molybdenum at the Σ5 (210)[001] symmetric tilt grain boundary in bcc tungsten, substituted for the most compressed W atom, one solute atom per 0.90 nm² of grain boundary by r²SCAN (remark: this method missed its lab check) -> impurity segregation energy with respect to the substitutional position in bulk W (negative = attractive) -0.08 eV
F segregant at the N-terminated W(110)/TiN(111) coincidence interface, A = 0.99 nm² per solute, coincidence lattice of 14:13 surface meshes, azimuthal rotation 0.8°, TiN strained by 0.8% and -2.2% by GGA-PBEsol (remark: not checked against measurements; an idealized interface, with no sites tried inside the TiN) -> segregation energy at the preferred site with respect to the substitutional position in bulk W (negative = exothermic) -3.24 eV